Task: estimate the r²SCAN+rVV10 result for LiBC₂ (space group Amm2).
Answer: crystal density 2.12 g cm⁻³, cohesive energy Ec 6.13 eV atom⁻¹ and total density of states (TDOS) at EF 0.029 per eV per atom

Task: estimate the r2SCAN result for MgLi₂Br₄ (space group Cmmm).
Answer: crystal density 3.58 g cm⁻³, ΔE vs. competing phases 2 meV atom⁻¹ and cohesive energy Ec 3.18 eV atom⁻¹